Computed values

When a C atom (bonded to 2 H, C and Al; one of 3 alike) of gaseous triethylaluminium (AlEt3) (isolated molecule) is calculated with HSE06 ΔSCF on r²SCAN+rVV10 geometries (remark: its lab check passed, but lacked some of these elements), the vacuum-referenced C 1s core-level binding energy calibrated against one experimental peak is 289.39 eV and the C 1s binding energy shift relative to C bonded to 4 H in gas-phase CH4 is -1.45 eV.
We ran HSE06 ΔSCF on r²SCAN+rVV10 geometries on a Cl atom (bonded to Ta) of intact adsorbed TaCl5 on am-Al2O3 with a surface OH concentration of 7.2 per nm² (surface coverage 0.90 nm⁻²) (remark: its lab check passed, but had no case like this; one small patch, and a learned potential made the glass; the surface is metastable, as it has a lower form; a bond of the surface opens) and found that its Cl 2p3/2 binding energy (referenced to the vacuum level of the adsorbate-free surface, calibrated to one measured line) is 202.75 eV.
When CH3CH2CH2CH3* on Co/Si-terminated CoSi(100) is calculated with detailed balance with unit sticking on r²SCAN+rVV10//rev-vdW-DF2 (remark: the same calculation in rev-vdW-DF2 missed its lab check on binding energies; the slab's lower magnetic state isn't used), the log10(k_des/s⁻¹) at 200 °C is 9.3, the log10(k_des/s⁻¹) at 300 °C is 10.4 and the log10(k_des/s⁻¹) at 400 °C is 11.1.
When the band of the rock of SiH3 bonded to Ge (2 modes per cell) at the reacting site after the step Si2H6(g) → SiH3* + SiH3* (at the two atoms of one dimer (bare Si and bare Ge)) on otherwise H-passivated Si(001)-(2×1) surface (2.4 nm² surface cell) is calculated with rev-vdW-DF2 (remark: the product may have lower forms), the intensity-weighted band center in the harmonic approximation is 485 cm-1.